Relaxed structures from a DFT study of these cases, among others:
- the reaction 1/2 S2(g) → S(surface) on initially bare Al(100), after adsorbing 0.8 S per nm²
- the reaction S(g) → S(surface) on initially bare Al(100), after adsorbing 0.8 S per nm²
- the reaction H2S(g) → S(surface) + H2(g) on initially bare Al(100), after adsorbing 0.8 S per nm²
- the removal of one surface atom as Al(g) on initially bare Al(100), after adsorbing 0.8 S per nm²
- the removal of one surface atom as Al(g) on bare Al(100)
- the reaction 1/2 S2(g) → S(surface) on initially bare Al(100), after adsorbing 3.1 S per nm²
- the reaction S(g) → S(surface) on initially bare Al(100), after adsorbing 3.1 S per nm²
- the reaction H2S(g) → S(surface) + H2(g) on initially bare Al(100), after adsorbing 3.1 S per nm²

They can include metastable forms and reference structures, such as a clean host or a free molecule. Learned potentials proposed many of the starting structures, and made any amorphous part.

The surface at one coverage (Al80S), relaxed in r2SCAN+rVV10 with the first 32 atoms held:
81
Lattice="11.281 0 0 0 11.281 0 0 0 27" pbc="T T F"
Al 1.41 1.41 2
Al 4.23 1.41 2
Al 7.051 1.41 2
Al 9.871 1.41 2
Al 1.41 4.23 2
Al 4.23 4.23 2
Al 7.051 4.23 2
Al 9.871 4.23 2
Al 1.41 7.051 2
Al 4.23 7.051 2
Al 7.051 7.051 2
Al 9.871 7.051 2
Al 1.41 9.871 2
Al 4.23 9.871 2
Al 7.051 9.871 2
Al 9.871 9.871 2
Al 0 0 3.994
Al 2.82 0 3.994
Al 5.641 0 3.994
Al 8.461 0 3.994
Al 0 2.82 3.994
Al 2.82 2.82 3.994
Al 5.641 2.82 3.994
Al 8.461 2.82 3.994
Al 0 5.641 3.994
Al 2.82 5.641 3.994
Al 5.641 5.641 3.994
Al 8.461 5.641 3.994
Al 0 8.461 3.994
Al 2.82 8.461 3.994
Al 5.641 8.461 3.994
Al 8.461 8.461 3.994
Al 1.403 1.394 5.986
Al 4.232 1.42 5.995
Al 7.032 1.391 5.99
Al 9.863 1.407 5.993
Al 1.413 4.229 5.998
Al 4.222 4.242 6.005
Al 7.047 4.222 5.993
Al 9.872 4.231 5.993
Al 1.401 7.042 5.989
Al 4.224 7.046 5.989
Al 7.034 7.043 5.986
Al 9.869 7.054 5.997
Al 1.405 9.864 5.99
Al 4.253 9.894 5.985
Al 7.06 9.872 5.995
Al 9.883 9.863 6.005
Al 2.859 8.498 7.912
Al 2.811 0.013 8.009
Al 5.641 0 8.004
Al 2.812 2.812 7.988
Al 5.62 2.808 8.008
Al 8.424 2.784 7.97
Al 11.267 2.799 8.006
Al 5.624 5.628 8.004
Al 8.437 5.627 8.006
Al 11.26 5.621 7.963
Al 5.654 8.452 8.01
Al 8.453 8.453 7.988
Al 8.45 11.26 8.008
Al 11.268 11.266 8.004
Al 2.783 5.684 8.087
Al 0.045 8.424 8.088
Al 9.718 4.077 9.992
Al 4.157 9.797 10.043
Al 9.875 1.319 10.056
Al 4.225 1.356 10.064
Al 7.047 1.406 10.059
Al 1.415 1.62 10.102
Al 4.136 4.177 10.074
Al 6.959 4.234 10.056
Al 1.295 4.416 10.118
Al 10.055 6.935 10.118
Al 4.501 6.979 10.11
Al 7.259 7.059 10.103
Al 9.82 9.778 10.073
Al 6.998 9.868 10.064
Al 1.34 10.143 10.11
Al 1.902 7.544 10.245
S 0.591 6.233 11.549

The surface at one coverage (Al80S4), relaxed in r2SCAN+rVV10 with the first 32 atoms held:
84
Lattice="11.281 0 0 0 11.281 0 0 0 27" pbc="T T F"
Al 1.41 1.41 2
Al 4.23 1.41 2
Al 7.051 1.41 2
Al 9.871 1.41 2
Al 1.41 4.23 2
Al 4.23 4.23 2
Al 7.051 4.23 2
Al 9.871 4.23 2
Al 1.41 7.051 2
Al 4.23 7.051 2
Al 7.051 7.051 2
Al 9.871 7.051 2
Al 1.41 9.871 2
Al 4.23 9.871 2
Al 7.051 9.871 2
Al 9.871 9.871 2
Al 0 0 3.994
Al 2.82 0 3.994
Al 5.641 0 3.994
Al 8.461 0 3.994
Al 0 2.82 3.994
Al 2.82 2.82 3.994
Al 5.641 2.82 3.994
Al 8.461 2.82 3.994
Al 0 5.641 3.994
Al 2.82 5.641 3.994
Al 5.641 5.641 3.994
Al 8.461 5.641 3.994
Al 0 8.461 3.994
Al 2.82 8.461 3.994
Al 5.641 8.461 3.994
Al 8.461 8.461 3.994
Al 1.412 1.435 6.019
Al 4.245 1.404 5.987
Al 7.075 1.425 5.977
Al 9.896 1.409 6.019
Al 1.385 4.232 6.02
Al 4.205 4.215 5.977
Al 7.037 4.236 5.987
Al 9.87 4.205 6.02
Al 4.235 7.035 5.966
Al 9.886 7.026 5.976
Al 1.416 7.064 5.987
Al 7.067 7.055 5.966
Al 1.395 9.896 5.977
Al 4.214 9.866 5.967
Al 7.046 9.887 5.967
Al 9.865 9.857 5.987
Al 5.607 5.664 7.886
Al 8.438 8.427 7.886
Al 2.844 8.494 7.886
Al 5.674 11.258 7.886
Al 2.823 0.001 8.046
Al 2.83 2.818 7.954
Al 5.641 2.821 8.038
Al 8.451 2.822 7.954
Al 2.818 5.643 8.046
Al 8.458 5.639 8.045
Al 0.002 5.651 7.955
Al 0.001 8.461 8.037
Al 5.641 8.461 7.961
Al 8.463 11.278 8.045
Al 11.279 11.272 7.954
Al 0.001 2.821 8.435
Al 4.056 1.491 10.046
Al 7.229 4.149 10.047
Al 1.329 6.874 10.047
Al 6.844 6.92 10.015
Al 4.1 7.258 10.015
Al 7.182 9.664 10.016
Al 4.438 10.001 10.015
Al 9.953 10.047 10.046
Al 6.68 1.118 10.094
Al 4.606 4.524 10.095
Al 9.58 7.422 10.093
Al 1.703 9.497 10.094
Al 0.92 0.772 10.366
Al 9.235 1.902 10.366
Al 2.052 3.739 10.368
Al 10.365 4.867 10.367
S 10.317 0.393 11.688
S 2.429 1.853 11.689
S 8.856 3.786 11.689
S 0.968 5.246 11.689

The surface at one coverage (Al80S8), relaxed in r2SCAN+rVV10 with the first 32 atoms held:
88
Lattice="11.281 0 0 0 11.281 0 0 0 27" pbc="T T F"
Al 1.41 1.41 2
Al 4.23 1.41 2
Al 7.051 1.41 2
Al 9.871 1.41 2
Al 1.41 4.23 2
Al 4.23 4.23 2
Al 7.051 4.23 2
Al 9.871 4.23 2
Al 1.41 7.051 2
Al 4.23 7.051 2
Al 7.051 7.051 2
Al 9.871 7.051 2
Al 1.41 9.871 2
Al 4.23 9.871 2
Al 7.051 9.871 2
Al 9.871 9.871 2
Al 0 0 3.994
Al 2.82 0 3.994
Al 5.641 0 3.994
Al 8.461 0 3.994
Al 0 2.82 3.994
Al 2.82 2.82 3.994
Al 5.641 2.82 3.994
Al 8.461 2.82 3.994
Al 0 5.641 3.994
Al 2.82 5.641 3.994
Al 5.641 5.641 3.994
Al 8.461 5.641 3.994
Al 0 8.461 3.994
Al 2.82 8.461 3.994
Al 5.641 8.461 3.994
Al 8.461 8.461 3.994
Al 1.418 1.418 5.984
Al 4.188 1.447 5.972
Al 7.058 1.418 5.984
Al 9.829 1.447 5.972
Al 1.368 4.192 5.972
Al 4.238 4.221 5.983
Al 7.008 4.192 5.972
Al 9.879 4.221 5.983
Al 1.404 7.058 5.983
Al 4.274 7.088 5.972
Al 7.044 7.058 5.983
Al 9.915 7.088 5.972
Al 1.453 9.832 5.971
Al 7.094 9.832 5.971
Al 4.223 9.862 5.983
Al 9.864 9.862 5.983
Al 2.822 5.64 7.73
Al 8.462 5.64 7.73
Al 0.001 11.28 7.73
Al 5.641 11.28 7.73
Al 2.822 0 8.056
Al 8.463 0 8.056
Al 5.51 2.772 8.07
Al 11.15 2.772 8.07
Al 2.691 2.864 8.07
Al 8.332 2.864 8.07
Al 5.639 5.638 8.057
Al 11.279 5.638 8.057
Al 2.952 8.414 8.07
Al 8.593 8.414 8.07
Al 0.131 8.503 8.07
Al 5.772 8.503 8.07
Al 4.6 0.747 10.071
Al 10.24 0.747 10.071
Al 1.772 4.862 10.061
Al 7.413 4.862 10.061
Al 3.862 6.388 10.072
Al 9.502 6.388 10.072
Al 1.049 10.502 10.061
Al 6.689 10.502 10.061
Al 1.483 1.943 10.37
Al 7.124 1.942 10.37
Al 4.303 3.672 10.375
Al 9.944 3.672 10.375
Al 1.337 7.583 10.371
Al 6.978 7.583 10.371
Al 4.159 9.313 10.376
Al 9.799 9.313 10.376
S 3.435 1.867 11.653
S 9.076 1.866 11.653
S 0.616 3.749 11.654
S 6.257 3.749 11.654
S 5.026 7.507 11.655
S 10.667 7.507 11.655
S 2.204 9.389 11.654
S 7.845 9.389 11.654

The surface at one coverage (Al80S12), relaxed in r2SCAN+rVV10 with the first 32 atoms held:
92
Lattice="11.281 0 0 0 11.281 0 0 0 27" pbc="T T F"
Al 1.41 1.41 2
Al 4.23 1.41 2
Al 7.051 1.41 2
Al 9.871 1.41 2
Al 1.41 4.23 2
Al 4.23 4.23 2
Al 7.051 4.23 2
Al 9.871 4.23 2
Al 1.41 7.051 2
Al 4.23 7.051 2
Al 7.051 7.051 2
Al 9.871 7.051 2
Al 1.41 9.871 2
Al 4.23 9.871 2
Al 7.051 9.871 2
Al 9.871 9.871 2
Al 0 0 3.994
Al 2.82 0 3.994
Al 5.641 0 3.994
Al 8.461 0 3.994
Al 0 2.82 3.994
Al 2.82 2.82 3.994
Al 5.641 2.82 3.994
Al 8.461 2.82 3.994
Al 0 5.641 3.994
Al 2.82 5.641 3.994
Al 5.641 5.641 3.994
Al 8.461 5.641 3.994
Al 0 8.461 3.994
Al 2.82 8.461 3.994
Al 5.641 8.461 3.994
Al 8.461 8.461 3.994
Al 4.275 7.011 5.943
Al 4.274 9.878 5.93
Al 1.409 1.409 5.966
Al 4.231 1.402 5.975
Al 7.045 1.437 6.001
Al 9.853 1.411 5.967
Al 1.445 4.245 5.967
Al 4.244 4.214 5.988
Al 9.815 4.238 5.964
Al 7.021 4.259 5.986
Al 1.378 7.014 5.972
Al 7.037 7.088 6.021
Al 9.861 7.053 5.992
Al 1.347 9.889 5.95
Al 7.045 9.905 6.01
Al 9.851 9.881 5.983
Al 2.827 8.447 7.656
Al 0.015 2.851 7.823
Al 2.822 11.209 7.892
Al 5.622 0.045 8.026
Al 8.431 0.018 8
Al 2.838 2.767 7.993
Al 5.588 2.838 7.966
Al 8.449 2.844 8.02
Al 2.907 5.64 8.001
Al 11.243 5.577 7.955
Al 8.437 5.668 7.955
Al 8.421 8.535 8.014
Al 11.211 8.476 8.019
Al 0.001 0.036 8.08
Al 5.636 8.486 8.063
Al 5.665 5.642 8.2
Al 1.319 6.961 9.777
Al 10.03 1.756 9.928
Al 1.648 9.588 9.917
Al 1.576 1.27 9.95
Al 1.574 4.135 9.974
Al 3.76 7.816 9.953
Al 7.11 4.103 10.05
Al 9.903 5.944 10.243
Al 10.038 10.1 10.168
Al 4.298 10.417 10.225
Al 7.083 0.519 10.393
Al 4.261 2.479 10.427
Al 6.393 8.228 10.683
Al 4.925 5.676 10.826
S 8.869 7.988 11.026
S 0.352 2.682 11.321
S 6.287 2.398 11.448
S 9.067 0.429 11.522
S 3.2 0.737 11.499
S 3.332 4.241 11.579
S 8.716 4.62 11.695
S 6.074 10.212 11.726
S 0.451 6.204 11.762
S 0.421 9.841 11.919
S 5.948 6.856 12.594
Al 10.654 7.99 12.629
Al 8.141 6.51 12.814
S 9.453 7.365 14.362

The surface at one coverage (Al80S16), relaxed in r2SCAN+rVV10 with the first 32 atoms held:
96
Lattice="11.281 0 0 0 11.281 0 0 0 27" pbc="T T F"
Al 1.41 1.41 2
Al 4.23 1.41 2
Al 7.051 1.41 2
Al 9.871 1.41 2
Al 1.41 4.23 2
Al 4.23 4.23 2
Al 7.051 4.23 2
Al 9.871 4.23 2
Al 1.41 7.051 2
Al 4.23 7.051 2
Al 7.051 7.051 2
Al 9.871 7.051 2
Al 1.41 9.871 2
Al 4.23 9.871 2
Al 7.051 9.871 2
Al 9.871 9.871 2
Al 0 0 3.994
Al 2.82 0 3.994
Al 5.641 0 3.994
Al 8.461 0 3.994
Al 0 2.82 3.994
Al 2.82 2.82 3.994
Al 5.641 2.82 3.994
Al 8.461 2.82 3.994
Al 0 5.641 3.994
Al 2.82 5.641 3.994
Al 5.641 5.641 3.994
Al 8.461 5.641 3.994
Al 0 8.461 3.994
Al 2.82 8.461 3.994
Al 5.641 8.461 3.994
Al 8.461 8.461 3.994
Al 7.029 1.408 5.934
Al 1.395 7.081 5.949
Al 4.221 9.885 5.935
Al 1.403 1.422 6.026
Al 4.215 1.428 5.979
Al 9.875 1.406 6.003
Al 1.444 4.217 5.956
Al 4.24 4.231 6.031
Al 7.03 4.233 5.982
Al 9.864 4.195 5.956
Al 4.232 7.032 5.993
Al 7.018 7.022 6.012
Al 9.864 7.077 5.956
Al 7.027 9.849 5.953
Al 1.357 9.917 6.016
Al 9.846 9.881 5.993
Al 0.031 5.614 7.829
Al 2.798 8.528 7.848
Al 8.362 0.021 7.904
Al 8.446 2.812 7.934
Al 8.507 5.657 7.94
Al 8.406 8.483 7.934
Al 2.843 2.801 8.035
Al 5.662 2.774 7.963
Al 0.016 2.867 8.008
Al 2.835 5.681 8.003
Al 5.618 8.42 7.987
Al 2.775 11.263 8.017
Al 5.592 11.251 7.954
Al 5.657 5.599 8.135
Al 11.263 8.452 8.051
Al 11.274 0.033 8.183
Al 9.948 6.742 9.917
Al 1.561 7.191 9.875
Al 9.623 9.996 9.863
Al 4.144 9.692 9.997
Al 1.54 4.211 10.139
Al 9.676 2.413 10.294
Al 7.411 5.258 10.266
Al 4.515 2.427 10.36
Al 4.461 6.208 10.491
Al 1.107 0.361 10.6
S 3.373 0.46 11.206
S 8.746 0.512 11.317
S 0.343 5.839 11.301
S 3.178 7.974 11.314
S 6.05 10.023 11.291
S 0.411 2.449 11.439
S 3.515 4.256 11.437
S 9.534 8.378 11.505
Al 6.771 1.962 11.558
S 8.328 3.702 11.662
S 6.342 6.431 11.952
Al 7.381 8.427 12.114
S 0.654 10.578 12.649
Al 5.733 10.497 13.539
Al 2.716 11.254 13.469
Al 0.34 1.402 13.612
Al 8.458 0.366 13.66
S 6.397 1.384 13.772
S 7.703 9.491 14.155
S 2.289 1.871 14.462
S 3.939 9.738 14.451
S 9.835 1.53 14.849

The surface at one coverage (Al80S24), relaxed in r2SCAN+rVV10 with the first 32 atoms held:
104
Lattice="11.281 0 0 0 11.281 0 0 0 27" pbc="T T F"
Al 1.41 1.41 2
Al 4.23 1.41 2
Al 7.051 1.41 2
Al 9.871 1.41 2
Al 1.41 4.23 2
Al 4.23 4.23 2
Al 7.051 4.23 2
Al 9.871 4.23 2
Al 1.41 7.051 2
Al 4.23 7.051 2
Al 7.051 7.051 2
Al 9.871 7.051 2
Al 1.41 9.871 2
Al 4.23 9.871 2
Al 7.051 9.871 2
Al 9.871 9.871 2
Al 0 0 3.994
Al 2.82 0 3.994
Al 5.641 0 3.994
Al 8.461 0 3.994
Al 0 2.82 3.994
Al 2.82 2.82 3.994
Al 5.641 2.82 3.994
Al 8.461 2.82 3.994
Al 0 5.641 3.994
Al 2.82 5.641 3.994
Al 5.641 5.641 3.994
Al 8.461 5.641 3.994
Al 0 8.461 3.994
Al 2.82 8.461 3.994
Al 5.641 8.461 3.994
Al 8.461 8.461 3.994
Al 1.365 1.386 5.959
Al 4.223 1.383 5.964
Al 7.053 4.191 6.012
Al 9.825 4.194 6.004
Al 1.412 4.271 6.013
Al 4.184 4.267 6.004
Al 7.006 7.076 5.958
Al 9.863 7.077 5.963
Al 1.392 9.875 5.969
Al 4.226 9.882 5.975
Al 7.032 9.868 5.969
Al 9.866 9.86 5.974
Al 7.086 1.424 6.06
Al 9.826 1.413 6.053
Al 1.446 7.037 6.06
Al 4.186 7.047 6.052
Al 2.766 2.798 7.854
Al 5.594 2.814 7.881
Al 11.258 2.811 7.928
Al 5.618 5.65 7.928
Al 11.234 5.647 7.881
Al 8.406 5.663 7.854
Al 5.655 0.013 7.972
Al 0.014 8.448 7.971
Al 2.795 8.53 8.043
Al 5.657 8.476 7.956
Al 8.436 11.212 8.044
Al 0.016 11.266 7.957
Al 2.781 0.012 8.056
Al 8.422 8.449 8.054
Al 4.526 9.875 10.04
Al 10.167 9.862 10.04
Al 4.445 2.346 10.179
Al 10.158 2.387 10.22
Al 4.517 6.069 10.221
Al 10.085 6.109 10.181
S 8.885 0.495 10.708
S 3.245 7.961 10.709
S 3.232 4.237 10.801
S 8.872 4.218 10.801
S 3.32 0.445 10.875
S 8.961 8.01 10.877
S 6.2 9.844 11.726
S 0.56 9.893 11.725
S 0.577 2.333 11.795
S 6.188 2.358 11.764
S 0.548 6.097 11.764
S 6.217 6.123 11.795
Al 7.551 0.475 12.744
Al 1.911 7.981 12.744
Al 1.952 0.456 12.821
Al 1.962 4.23 12.808
Al 7.602 4.225 12.808
Al 7.594 7.999 12.822
Al 5.125 9.863 13.733
Al 10.766 9.873 13.733
Al 5.126 2.349 13.777
S 8.594 2.326 13.843
Al 10.78 2.341 13.8
S 2.953 6.13 13.843
Al 5.139 6.115 13.801
Al 10.767 6.106 13.777
S 2.945 9.829 13.836
S 8.586 9.908 13.836
S 2.948 2.352 13.891
S 8.589 6.104 13.891
S 5.999 0.456 14.64
S 0.359 7.999 14.64
S 0.373 0.448 14.677
S 0.375 4.232 14.677
S 6.015 4.223 14.677
S 6.014 8.007 14.677
